Calculated properties

We ran r2SCAN on CoNi2H (No. 164) and found that its largest atom-resolved magnetic moment is 2.04 μB, its μ0M is 0.97 T, its absolute spin polarisation at the Fermi level is 70 % and its magnetic energy difference ΔE = E_other − EFM (lowest-energy other order) is 15 meV per magnetic atom.
When Li3NiFeSc3O8 (No. 5) is calculated with r2SCAN+U, the largest atom-resolved magnetic moment is 3.38 μB and the magnetic energy difference ΔE = E_other − EFM (lowest-energy other order) is -31 meV per magnetic atom.
When NiGa2Se4 (No. 164) is calculated with r2SCAN, the largest atom-resolved magnetic moment is 1.33 μB, the μ0M is 0.00 T and the magnetic energy difference ΔE = E_other − EFM (lowest-energy other order) is -57 meV per magnetic atom.
We ran r2SCAN on FeAuSe2 (No. 33) and found that its largest atom-resolved magnetic moment is 3.44 μB, its μ0M is 0.00 T and its magnetic energy difference ΔE = E_other − EFM (lowest-energy other order) is -459 meV per magnetic atom.
We ran r2SCAN+U on Fe11Ti(PO4)8 (No. 1) and found that its largest atom-resolved magnetic moment is 3.49 μB, its μ0M is 0.04 T and its magnetic energy difference ΔE = E_other − EFM (lowest-energy other order) is -14 meV per magnetic atom.
When Sm2MnRhO6 (P-1) is calculated with r2SCAN+U (remark: 4f moments left out), the largest atom-resolved magnetic moment is 3.33 μB, the μ0M is 0.00 T and the magnetic energy difference ΔE = E_other − EFM (lowest-energy other order) is -6.3 meV per magnetic atom.
When BaNi3CoO8 (No. 166) is calculated with r2SCAN+U (remark: the magnetic order is undecided), the largest atom-resolved magnetic moment is 0.53 μB, the μ0M is 0.07 T, the absolute spin polarisation at the Fermi level is 100 % and the magnetic energy difference ΔE = E_other − EFM (lowest-energy other order) is 0.8 meV per magnetic atom.
We ran r2SCAN+U on Cs3Mo2O8 (No. 15) (remark: the magnetic order is undecided) and found that its largest atom-resolved magnetic moment is 0.42 μB, its μ0M is 0.04 T and its magnetic energy difference ΔE = E_other − EFM (lowest-energy other order) is 0.0 meV per magnetic atom.
We ran r2SCAN on NbFeSn (No. 189) (remark: the magnetic order is undecided) and found that its largest atom-resolved magnetic moment is 2.51 μB, its μ0M is 0.10 T, its absolute spin polarisation at the Fermi level is 34 % and its magnetic energy difference ΔE = E_other − EFM (lowest-energy other order) is -111 meV per magnetic atom.
In the lab, LiFeO2 (tetragonal, I41/amd) shows an ordered moment of 4.5 μB (for Fe, 77 K). We ran HSE06 on LiFeO2 (No. 186) and found that its largest atom-resolved magnetic moment is 4.01 μB and its μ0M is 1.48 T.
When GdCu11AlNb3O16 (P1) is calculated with r2SCAN (remark: the magnetic order is undecided), the largest atom-resolved magnetic moment is 6.85 μB and the μ0M is 0.20 T.
As measured, Ca2MnO4 (K2NiF4 type) has an ordered moment of 2 μB (for Mn, neutron diffraction). We ran HSE06 on Ca2MnO4 (No. 55) (remark: the magnetic order is undecided) and found that its largest atom-resolved magnetic moment is 2.68 μB, its μ0M is 0.00 T and its magnetic energy difference ΔE = E_other − EFM (lowest-energy other order) is -1 meV per magnetic atom.
When Cu3OCl2 (Imm2) is calculated with r2SCAN, the largest atom-resolved magnetic moment is 0.36 μB, the μ0M is 0.12 T, the absolute spin polarisation at the Fermi level is 63 % and the magnetic energy difference ΔE = E_other − EFM (lowest-energy other order) is 5 meV per magnetic atom.
We ran r2SCAN+U on V5O12 (No. 2) and found that its largest atom-resolved magnetic moment is 0.65 μB, its μ0M is 0.00 T and its magnetic energy difference ΔE = E_other − EFM (lowest-energy other order) is -10 meV per magnetic atom.
When Ir3S8 (No. 148) is calculated with r2SCAN, the largest atom-resolved magnetic moment is 0.22 μB, the μ0M is 0.00 T and the magnetic energy difference ΔE = E_other − EFM (lowest-energy other order) is -17 meV per magnetic atom.
When AgNiVO4 (Pnma) is calculated with r2SCAN+rVV10, the largest atom-resolved magnetic moment is 1.61 μB, the μ0M is 0.00 T and the magnetic energy difference ΔE = E_other − EFM (lowest-energy other order) is -5 meV per magnetic atom.
When LiV6O7 (No. 148) is calculated with HSE06, the largest atom-resolved magnetic moment is 2.14 μB, the μ0M is 0.09 T and the magnetic energy difference ΔE = E_other − EFM (lowest-energy other order) is -282 meV per magnetic atom.
We ran r2SCAN on CsGdIr4Si4 (No. 123) and found that its largest atom-resolved magnetic moment is 7.11 μB, its μ0M is 0.00 T, its absolute spin polarisation at the Fermi level is 0.00 % and its magnetic energy difference ΔE = E_other − EFM (lowest-energy other order) is -10 meV per magnetic atom.
We ran HSE06 on Na2NiGa6Al20O41 (No. 12) (remark: the magnetic order is undecided) and found that its largest atom-resolved magnetic moment is 1.68 μB and its μ0M is 0.03 T.
We ran r2SCAN+rVV10 on 2H-TaTe2 (P63/mmc) and found that its largest atom-resolved magnetic moment is 0.45 μB, its μ0M is 0.00 T and its magnetic energy difference ΔE = E_other − EFM (lowest-energy other order) is -12 meV per magnetic atom.
When Ti6PtCd (No. 200) is calculated with r2SCAN, the largest atom-resolved magnetic moment is 0.32 μB, the μ0M is 0.00 T, the absolute spin polarisation at the Fermi level is 0.00 % and the magnetic energy difference ΔE = E_other − EFM (lowest-energy other order) is -5 meV per magnetic atom.
We ran HSE06 on Ca3V12O29(BO3) (No. 1) (remark: the magnetic order is undecided) and found that its largest atom-resolved magnetic moment is 1.44 μB and its magnetic energy difference ΔE = E_other − EFM (lowest-energy other order) is 1 meV per magnetic atom.
When Ni13Si3 (No. 229) is calculated with r2SCAN, the largest atom-resolved magnetic moment is 0.93 μB, the μ0M is 0.30 T and the absolute spin polarisation at the Fermi level is 69 %.
We ran r2SCAN+U+rVV10 on Cu(NO3)2 (No. 147) (remark: the magnetic order is undecided) and found that its largest atom-resolved magnetic moment is 0.69 μB, its μ0M is 0.08 T and its magnetic energy difference ΔE = E_other − EFM (lowest-energy other order) is 0.0 meV per magnetic atom.